Calculated properties

Task: estimate the N12 result for NaCaSb in F-43m.
Answer: E_onset (α = 10 μm⁻¹) 1.976 eV, power reflection coefficient at 589 nm 34.81 %, 589 nm refractive index 3.741, extinction coefficient k at 589 nm 0.691, 193 nm refractive index 0.987 and extinction coefficient k at 193 nm 1.417

Q: What does HSE06 give for Tl4CdHgSi2Te8 in P-42m?
A: The E_onset (α = 10 μm⁻¹) is 1.858 eV, the power reflection coefficient at 589 nm is 34.80 %, the 589 nm refractive index is 3.717, the 193 nm refractive index is 1.427 and the extinction coefficient k at 193 nm is 2.157.